0.25 ML O(hcp)/Ru(0001)-(2×2), C atom (bonded to 3 H and N; one of 2 alike) of intact adsorbed SiMe3(NMe2), coverage 0.99 per nm² / r2SCAN on r2SCAN+rVV10 geometries / ground-state QTAIM charge of C 0.29 e / final-state Bader charge of C, including the core-hole charge -0.80 e / increase in the adsorbate's Bader electron population with the core hole (an overestimate of the charge transfer) 0.34 / initial-state C 1s CLS range over like atoms (max − min) 0.15 eV
polar o-HfO2 with 9.38% of the cations replaced by Ce, stress-free, one quasi-random Hf29Ce3O64 cell / DFT-LDA / mean static k value at fixed strain 23.2 / κ along the long axis a (static, fixed strain) 20.5 / ε22^S (static) 25.1 / low-frequency dielectric constant along [001], the polar axis, at constant strain 23.9
SiN* dissociation to N* and Si* on NiSi(111) with mixed Ni/Si termination / rev-vdW-DF2 / TS N···Si distance (bond cleavage) 2.49 Å / TS imaginary mode frequency with a frozen slab (absolute value) 293 cm-1 / Q_ads^TS (Bader, net) -1.75 e / zero-point energy correction to the forward activation energy -0.03 eV
single Pt adatom on suspended graphene with one C vacancy, biaxially stretched by 2%, where it lands, in a periodic sheet of 71 atoms / r2SCAN+rVV10 / adatom-side work function 4.17 eV
CoBr(CO)3⁺ → CO⁺ + CoBr(CO)2 (gas phase) / ωB97M-V//ωB97X-D3(BJ) (remark: not checked against measurements; a ground state's spin is unsure) / D(0 K) 6.65 eV
O substituting for one Si atom 2.1 Å beneath the Ru/Si-terminated (110) surface of CsCl-type RuSi, O relaxes off the site / r2SCAN+rVV10 on rescaled rev-vdW-DF2 geometries (remark: the same calculation in rev-vdW-DF2 missed its lab check on pure metals; metastable, as the impurity lies over 1 eV lower away from the site) / substitution energy ΔE_sub (O reservoir: H2O gas minus H2, Si reservoir: solid Si) 4.30 eV / energy of the impurity at this site relative to the same kind of site 4.2 Å deep (negative means more stable here) 0.74 eV
shorted capacitor of wurtzite Al0.67Sc0.33N (0001) on Pt(111) and under Al(111), 8 cation planes thick, ordered alloy with zigzag chains of the rarer cation, fcc Pt and fcc Al strained to fit the film, abrupt single-domain model, polarized toward the top interface / r2SCAN+rVV10 (remark: not checked against measurements) / Pz(mid-film structure) − Pz(layered hexagonal) at zero field 101.4 μC cm⁻² / D at the film center 99.4 μC cm⁻² / strain normal to the interface at the film's mid-thickness, taking bulk with the same in-plane lattice as zero -0.4 % / mean out-of-plane polar cation–anion off-centring in the bulk material 0.50 Å
MoO2I2 adsorbed on Mo(321) / detailed balance with unit sticking on RPBE//rev-vdW-DF2 (remark: the same calculation in rev-vdW-DF2 missed its lab check on binding energies) / log10 of the desorption rate constant in s⁻¹ at 200 °C -32.3 / log10 of the desorption rate constant in s⁻¹ at 300 °C -23.5 / log10 of the desorption rate constant in s⁻¹ at 400 °C -17.4
Ga on As's site near the interface of pseudomorphic Al0.25Ga0.75As on GaAs(001), 4.9 Å into the Al0.25Ga0.75As from interface 1, at a site bonded to 1 Al + 3 Ga / HSE (remark: one site in one model) / net spin moment of the cell at charge +1 1 Bohr magnetons / minimum bond length at the Ga atom (Ga–Ga bond), charge state +1 2.39 Å / IAO partial charge on Ga (charge state +1) -0.11 e / maximum on-site spin moment from Hirshfeld partitioning, on Ga, charge state +1 0.28 Bohr magnetons
SiC (P63mc, No. 186), 90° basal-plane Shockley partial, 4H polytype, Burgers vector 1/3⟨1-100⟩, line along ⟨11-20⟩, glide plane (0001), core structure: glide set, with the single-period reconstruction, dipole array with cores 19 Å apart / HSE06 on r2SCAN geometries (remark: not checked against measurements) / total energy per unit length of dislocation line, E_core + Eel + ESF, C/Si core average 1.452 eV/Å
low-density amorphous InGaZnO4 (5.24 g/cm³), Ga atom (bonded to 5 O at 1.87 to 2.05 Å), defect-free, quenched sample 6 / LAK on r2SCAN geometries (remark: such values missed their lab check; a learned potential made the glass) / nuclear quadrupole coupling constant C_Q of ⁷¹Ga -8.3 MHz
(Ga, Li) co-doped anatase TiO2 (2 Ga_Ti + 2 Li_i in 8 f.u.), lowest arrangement found, stress-free, space group P-1, the ideal anatase cell's axes a ≤ b, single domain at 0 K and fixed strain / GGA-PBEsol (remark: the same calculation in r2SCAN+rVV10 missed its lab check) / avg. static dielectric constant κ 59.8 / a-axis static dielectric constant 101 / static dielectric constant along b 53.0 / static relative permittivity along the c axis 25.3